Calculated properties

At the optB88-vdW//r2SCAN+rVV10 level, the reaction SiMe3(NEt2) → SiMe3* + NEt2* (SiMe3(NEt2) = (diethylamino)trimethylsilane) on bare Ru(0001) (1.01 nm² cell) (remark: not checked against measurements) shows a reaction energy before product desorption, relative to the separated reactants of -1.73 eV. According to rev-vdW-DF2, the reaction MoCp(CO)* → Mo(Cp)* + CO* on Mo(321) (remark: this method puts whole depositions too far uphill) has an energy change of the surface reaction, each species adsorbed on its own of 0.47 eV.